DFT results

ionizing collision of an electron with a free SiOF(OH) molecule producing SiO(OH) + F⁺ + 2e | B2GP-PLYP-D3(BJ)//ωB97X-D3(BJ) (remark: not checked against measurements) | thermochemical threshold energy at 0 K 23.63 eV
gas-phase dissociative ionization e⁻ + GaMe2(NSi2H6) → GaMe2 + NSi2H6⁺ (rearranged) + 2 e⁻ | PBE0-D3(BJ)//ωB97X-D3(BJ) (remark: not checked against measurements) | thermochemical threshold energy at 0 K 10.02 eV
electron-impact ion-pair formation from gas-phase AsH2I giving AsH2⁺ and I⁻ | ωB97M-V//ωB97X-D3(BJ) (remark: not checked against measurements) | thermochemical threshold energy at 0 K 8.33 eV
gas-phase electron-impact dissociative ionization e + Al(NH2)2 → Al(NH2)⁺ + NH2 + 2e | r2SCAN-D4//ωB97X-D3(BJ) (remark: not checked against measurements) | thermochemical threshold energy at 0 K 10.98 eV
gas-phase dissociative electron attachment e⁻ + nPrCHO → CH2CHO + C2H5⁻, parent molecule: butanal | CCSD(T)//ωB97X-D3(BJ) (remark: not checked against measurements) | thermochemical threshold energy at 0 K 3.71 eV
the gas-phase dissociative electron attachment e⁻ + MoH2F3 → MoH2F2 + F⁻ | ωB97M-V//ωB97X-D3(BJ) (remark: not checked against measurements; a ground state's spin is unsure) | thermochemical threshold energy at 0 K 0.98 eV
P(SiH3)2⁻ + SiH3 channel of dissociative attachment to P(SiH3)3 in the gas phase | CCSD(T)//ωB97X-D3(BJ) (remark: not checked against measurements) | thermochemical threshold energy at 0 K 0.76 eV
gas-phase dissociative ionization e⁻ + GeMe2Cl2 → GeMeCl2 + CH3⁺ + 2 e⁻ | PBE0-D3(BJ)//ωB97X-D3(BJ) (remark: not checked against measurements) | thermochemical threshold energy at 0 K 13.27 eV